The (101) surface plane of Sc5Ru4In (P4/mmm) (9.4 Å film) was studied in r2SCAN, where its average nearest-neighbor distance equals 2.653 Å, its height difference between the highest and lowest nuclei in the film equals 8.616 Å and its minimum interatomic distance equals 2.519 Å. The (100) surface plane of HCdOF (Pmn21) (12.1 Å film) was studied in r2SCAN+rVV10, where its E_surf equals 0.89 J/m^2. The (100) surface of Tl2ZnSiTe4 (I-42m) (4.2 Å film) was studied in vdW-DF2, where its E_vac − E_CBM equals 4.70 eV. ZnMoF6 (R-3) was studied in r2SCAN, where its unit cell dimension a equals 5.084 Å, its length of lattice vector c equals 14.08 Å, its ρ equals 4.351 g/cm^3, its average nearest-neighbor distance equals 1.969 Å and its minimum interatomic distance equals 1.961 Å. The (101) surface of MnPd4Al5 (P4/mmm) (11.8 Å film) was studied in HSE06, where its near-Fermi-level density of states (DOS, window half-width ≈ 0.2 eV) equals 0.295 states/eV per atom, its spin polarisation in the vicinity of the Fermi level equals -5.61 % and its maximum local spin moment equals 3.852 Bohr magnetons. Within r2SCAN+SOC, As substituting for Al (As_{Al}) in H-phase Ti2AlN (1 in 8) is found to have a near-Fermi-level density of states (DOS, window half-width ≈ 0.4 eV) of 0.417 states/eV per atom. Within HISS, Fe2Pt3Ni (P4/mmm) is found to have a calculated bandgap energy of 0.00 eV. A neutral Cu vacancy (V_{Cu}) (site 3 of 3) in AgCu7 (Cmmm) (32-atom cell, Cu-rich) was studied in PBEsol, where its formation energy E_f equals 1.08 eV.